First-principles data

## elementary step H₂* → 2 H* on the Si-terminated (112) surface of tetragonal WSi₂ bearing 8.0 preadsorbed Cl per nm², lateral cell area: 1.24 nm²
r2SCAN+rVV10//rev-vdW-DF2 results
remark: the same calculation in rev-vdW-DF2 missed its lab check on clean surfaces' barriers; the surface itself rearranges; the layer rearranges into a lower form than its reference; the layer has a lower arrangement that the search missed; may include a further rebuilding of the surface; the products may have a lower form, or attract; the saddle is mainly another motion than the bond's breaking
reverse activation barrier from the separately adsorbed products: 0.53 eV